We ran PBEsol on rescaled r²SCAN geometries on a free-standing 2.9 nm thick (110) film of Mo (Im-3m) (13 atomic layers, with 7.1 F atoms/nm² adsorbed in an ordered layer on the top face, 300 K, current along [001]) (remark: not checked against measurements) and found that its width-normalized ballistic conductance is 40.6 G₀/nm, its ballistic conductance per unit cross-sectional area is 1.09 ×10¹⁵ S/m², its ballistic conductance per unit area relative to bulk is 0.833, its electrical conductivity normalized to the bulk value for the same constant relaxation time is 0.687 and its G_bal/G_bal,clean along the same crystal direction is 0.817.

We ran DFT (r2SCAN) on InAlP2 (P-4m2) with S on 1.56% of the P sites (3.4×10²⁰ cm⁻³) (ordered alloy, periodic array of neutral dopants, at the undoped r2SCAN lattice, no spin-orbit coupling) (remark: the same calculation in HSE06 missed its lab check) and found that its calculated carrier-induced bandgap shift at matched electron density (undoped host, uniform neutralising background) is -0.005 eV.

When a surface O atom (bonded to H and Zr, and to Cl of the adsorbate; 0.9 Å above the adsorbate-free surface's top heavy atom) beside intact adsorbed Cl2 on hydroxylated m-ZrO2(-111) slab with 4.5 bridge-bonded OH per nm² of surface (adsorbed at a surface density of 0.75 × 10¹⁴ per cm²) is calculated with r²SCAN+rVV10 (remark: at best metastable, as a reacted form is lower; a bond of the surface opens), the oxygen–hydrogen bond length is 0.97 angstrom, the oxygen–zirconium bond length is 2.28 angstrom and the distance from surface O to the bonded Cl atom of the adsorbate is 1.97 angstrom.

We ran DFT (r2SCAN) on GaN (F-43m, No. 216) (fully relaxed (111)[11-2] shear deformation) (remark: this method missed its lab check; another distortion may set in much earlier) and found that its ideal shear strength (first maximum of the true stress) is 17.8 GPa and its normalized ideal shear strength τ_max/G is 0.219.